{"formula": "Gd₂W₂O₇", "sg": "#88", "xc": "r2SCAN+U", "bulk over shear modulus": 2.38, "longitudinal sound speed [km/s]": 5.75, "transverse sound speed [km/s]": 2.98, "mean sound speed [km/s]": 3.34, "Debye temperature [K]": 425, "minimum lattice thermal conductivity [W/(m K)]": 1.2}
{"formula": "ordered Cu₃Ga₀.₂₅Al₀.₇₅", "sg": "#123", "xc": "DFT-r2SCAN", "mean Bader basin volume (Cu) [Å³]": 13.2, "mean Bader basin volume (Ga) [Å³]": 12.8, "mean Bader basin volume (Al) [Å³]": 7.2}